r²SCAN+rVV10 gives orthorhombic AgYCaTe2S [Cmcm, #63] an electron DOS mass m_de of 0.64 mₑ, a N_C (300 K) of 1.3e+19 cm^-3, an E_CB2 − E_CB1 of 0.28 eV, a m_h* of 0.61 mₑ, a hole density-of-states effective mass of 0.66 mₑ and a valence-band effective DOS at 300 K of 1.4e+19 cm^-3.

r²SCAN+U predicts that monoclinic V2FeBa2O9 [P2_1/m, #11] has an electron DOS mass m_de of 6.9 mₑ, a N_C (300 K) of 4.6e+20 cm^-3, a gap to the next-higher conduction band in the same spin channel of 0.02 eV, an opposite-spin CB edge relative to the overall CB minimum of 1.03 eV, a m_h* of 4.4 mₑ and a hole density-of-states effective mass of 3.6 mₑ.

r²SCAN+rVV10 predicts that Cs3Sn2Cl7 [I4/mmm] has an electron DOS mass m_de of 0.88 mₑ, a N_C (300 K) of 2.1e+19 cm^-3, an E_CB2 − E_CB1 of 0.00 eV, a m_h* of 0.21 mₑ, a hole density-of-states effective mass of 0.55 mₑ and a valence-band effective DOS at 300 K of 1e+19 cm^-3.

r²SCAN+rVV10 gives C5H6N2O4 [C2/c] an electron DOS mass m_de of 10 mₑ, a N_C (300 K) of 7.9e+20 cm^-3, an E_CB2 − E_CB1 of 0.01 eV, a m_h* of 9.1 mₑ, a hole density-of-states effective mass of 12 mₑ and a valence-band effective DOS at 300 K of 1.1e+21 cm^-3.

r²SCAN+rVV10 gives C6H22Cl4N2Sn [P-1] an electron DOS mass m_de of 1.0 mₑ, a N_C (300 K) of 2.6e+19 cm^-3, an E_CB2 − E_CB1 of 1.22 eV, a m_h* of 5.6 mₑ, a hole density-of-states effective mass of 8.6 mₑ and a valence-band effective DOS at 300 K of 6.3e+20 cm^-3.

r²SCAN gives tetragonal magnesium wolframate [I4_1/amd, #141] an electron DOS mass m_de of 1.8 mₑ, a N_C (300 K) of 6e+19 cm^-3, an E_CB2 − E_CB1 of 0.29 eV, a m_h* of 4.3 mₑ, a hole density-of-states effective mass of 4.8 mₑ and a valence-band effective DOS at 300 K of 2.6e+20 cm^-3.

r²SCAN+rVV10 gives Ba8P5At [I-4] an electron DOS mass m_de of 0.67 mₑ, a N_C (300 K) of 1.4e+19 cm^-3, an E_CB2 − E_CB1 of 0.07 eV, a m_h* of 1.0 mₑ, a hole density-of-states effective mass of 0.99 mₑ and a valence-band effective DOS at 300 K of 2.5e+19 cm^-3.

r²SCAN predicts that triclinic disodium dimolybdate [P-1, #2] has an electron DOS mass m_de of 8.0 mₑ, a N_C (300 K) of 5.7e+20 cm^-3, an E_CB2 − E_CB1 of 0.01 eV, a m_h* of 9.6 mₑ, a hole density-of-states effective mass of 12 mₑ and a valence-band effective DOS at 300 K of 1.1e+21 cm^-3.

r²SCAN+rVV10 gives triclinic C14H8CuF4O5 [P-1, #2] an electron DOS mass m_de of 21 mₑ, a N_C (300 K) of 2.4e+21 cm^-3, a gap to the next-higher conduction band in the same spin channel of 2.01 eV, a m_h* of 48 mₑ, a hole density-of-states effective mass of 13 mₑ and a valence-band effective DOS at 300 K of 1.2e+21 cm^-3.

r²SCAN predicts that orthorhombic KW2O9As [P2_12_12_1, #19] has an electron DOS mass m_de of 3.5 mₑ, a N_C (300 K) of 1.7e+20 cm^-3, an E_CB2 − E_CB1 of 0.00 eV, a m_h* of 4.4 mₑ, a hole density-of-states effective mass of 5.1 mₑ and a valence-band effective DOS at 300 K of 2.9e+20 cm^-3.

r²SCAN+rVV10 gives monoclinic C8H8Br2O2 [P2_1/c, #14] an electron DOS mass m_de of 3.2 mₑ, a N_C (300 K) of 1.4e+20 cm^-3, an E_CB2 − E_CB1 of 0.22 eV, a m_h* of 6.2 mₑ, a hole density-of-states effective mass of 7.4 mₑ and a valence-band effective DOS at 300 K of 5.1e+20 cm^-3.

r²SCAN+rVV10 gives orthorhombic CdCeRbS3 [Cmcm, #63] an electron DOS mass m_de of 22 mₑ, a N_C (300 K) of 2.7e+21 cm^-3, a gap to the next-higher conduction band in the same spin channel of 0.00 eV, a hole density-of-states effective mass of 30 mₑ, a valence-band effective DOS at 300 K of 4.1e+21 cm^-3 and an E(VB) − E(VB−1) in the spin channel of the valence-band maximum of 0.00 eV.